{"formula": "the gas-phase dissociation SiF(NMe2)2⁺ → SiF(NMe2)⁺ + NMe2", "xc": "ωB97M-V//ωB97X-D3(BJ)", "remark": "not checked against measurements", "ΔE_diss(0 K) [eV]": 4.94}
{"formula": "substitutional As impurity at a lattice site 4.0 Å beneath the (110) surface of Rh", "xc": "r2SCAN+rVV10 on rescaled rev-vdW-DF2 geometries", "remark": "the same calculation in rev-vdW-DF2 missed its lab check on pure metals", "E_subst for As replacing Rh, with μ(As) = E(AsH3, gas) − (3/2)E(H2, gas) and μ(Rh) = E(solid Rh) per atom [eV]": -0.88, "segregation energy relative to the equivalent site 5.2 Å below the surface (negative if this site is favored) [eV]": -0.03}
{"formula": "non-crystalline In–Ga–Zn oxide with [In]:[Ga]:[Zn] = 1:3:2", "case": "O atom (neighbours Ga at 1.90 Å (which has 3 O), Ga at 1.93 Å (4 O), Zn at 2.11 Å (4 O), Ga at 2.21 Å (5 O); 2.8 Å from the defect) at an O vacancy (charge +1; the missing O was bonded to 1 Ga and 3 Zn; nearest metals Zn at 1.4 Å, Ga at 1.6 Å, Ga at 3.2 Å, Zn at 3.2 Å and Ga at 3.6 Å)", "xc": "HSE06 on r2SCAN geometries", "remark": "a learned potential made the glass; this form is never the stable one in HSE06", "s-orbital spin population in the atom's PAW sphere [electrons]": 0.004, "p-projected spin density integrated over the atomic PAW sphere [electrons]": 0.048}
{"formula": "gas-phase reaction MoF3(OH)2 → MoF3(OH) + OH", "xc": "a collision-limit estimate on ωB97M-V//PBE0-D3(BJ)", "remark": "not checked against measurements", "upper limit of log10 k∞ (k∞ in s⁻¹) at 200 °C": -17.6, "upper limit of log10 k∞ (k∞ in s⁻¹) at 300 °C": -11.2, "upper limit of log10 k∞ (k∞ in s⁻¹) at 400 °C": -6.8}
{"formula": "the gas-phase dissociative electron attachment e⁻ + CH3CF=CH2 → CH2=CF + CH3⁻", "case": "parent molecule: 2-fluoropropene", "xc": "PBE0-D3(BJ)//ωB97X-D3(BJ)", "remark": "not checked against measurements", "minimum energy thermochemically required for the reaction at 0 K [eV]": 4.52}
{"formula": "non-crystalline In–Ga–Zn oxide with [In]:[Ga]:[Zn] = 4:2:3", "case": "In atom (bonded to 6 O at 2.10 to 2.32 Å) (the higher in coupling of 2 such), defect-free, melt-quenched sample 5", "xc": "HSE06 on r2SCAN geometries", "remark": "such values missed their lab check, which had only other elements; a learned potential made the glass", "quadrupole coupling constant C_Q of ¹¹⁵In [MHz]": -150}
{"formula": "sinoite (N2OSi2)", "case": "Co_Si defect, energetically preferred configuration in each charge state", "xc": "DD-r2SCAN", "remark": "not checked against measurements", "(-/2-) level relative to the valence band maximum [eV]": 4.30, "pressure dependence of the (-1/-2) level above EV, d(ET − EV)/dP [meV/GPa]": 30, "pressure coefficient of EC − ε(-1/-2) [meV/GPa]": 33}
{"formula": "a-Al2O3 with an OH site density of 7.2 sites/nm²", "case": "reaction MoCl5 → MoCl4* + Cl* at a full inhibitor layer of isopropanol (bound by iPrOH + OH* → C3H7O* + H2O; 3.6 per nm²), less one molecule per cell,, 1.11 nm² slab cell, gas phase at 10 Pa", "xc": "transition-state theory on rev-vdW-DF2//r2SCAN+rVV10", "remark": "not checked against measurements; a product has no bond to the surface, and might desorb; a surface atom is drawn up, over an unknown barrier; from a constrained structure, not a true saddle; one patch of a glass that a learned potential made; other bonds change too; the product can fall back, so it assumes a further step that takes 1 s; the slab has a lower form; with estimated vibrations", "log10 of the site-normalised net rate (s⁻¹) at 250 °C, parallel reactions not considered": 0.8, "log10 of the site-normalised net rate (s⁻¹) at 400 °C, parallel reactions not considered": -2.5, "log10 of the site-normalised net rate (s⁻¹) at 550 °C, parallel reactions not considered": -4.5}
{"formula": "dissociation of adsorbed Ta(CH3OH)(CH3O)2(NH) to adsorbed Ta(CH3O)2(NH) and CH3OH on N-terminated ε-TaN(10-11)", "xc": "r2SCAN+rVV10//rev-vdW-DF2", "remark": "the same calculation in rev-vdW-DF2 missed its lab check", "barrier height from the adsorbed reactant to the transition state [eV]": 0.62}
{"formula": "the gas-phase reaction C6H6 → cyclo[CCCHCHCHCH] + H2", "xc": "CCSD(T)//PBE0-D3(BJ)", "remark": "not checked against measurements", "ΔH_298K of reaction [kJ/mol]": 377.7}
{"formula": "the intermediate in the aqueous cleavage of the Si-O bond of Si(OH)3-OSO2OH (a cluster model of SiO2 in sulfuric acid) by water", "case": "3 further explicit waters, in pure water, associative path; at this point: adduct", "xc": "ωB97M-V/SMD//B3LYP-D4", "Si–O(leaving group) Wiberg bond index": 0.55, "charge of the central Si in Knizia's intrinsic atomic orbital scheme [e]": 1.89, "q_IAO(leaving O) [e]": -0.95}
{"formula": "a-HfO2 with an OH site density of 6.7 sites/nm²", "case": "reaction O-[C4H12NSi]* + Hf(MeCp)2Me(OMe) → O-Hf(MeCp)2(OMe)* + [C4H12NSi]Me (Hf(MeCp)2Me(OMe) = methoxo(methyl)bis(methylcyclopentadienyl)hafnium) at a full inhibitor layer of bis(dimethylamino)dimethylsilane (bound by SiMe2(NMe2)2 + H* → SiC4H12N* + C2H7N; 1.7 per nm²), less one molecule per cell,, supercell area of 1.19 nm²", "xc": "ωB97M-V//r2SCAN+rVV10", "remark": "not checked against measurements; one patch of a glass that a learned potential made; other bonds change too", "reaction energy from the separated reactants to the adsorbed products [eV]": -1.48, "ΔEr for non-interacting reactants going to non-interacting products [eV]": -0.28}